First-principles data

compound	case	functional	remark	segregation energy from a substitutional site in bulk Al (negative if bound) [eV]
magnesium at the Σ3 (112)[1-10] symmetric tilt grain boundary in fcc aluminum	Al substitutional site, 3.1 Å off the boundary plane, 1 solute/0.78 nm²	r2SCAN meta-GGA	this method missed its lab check	-0.03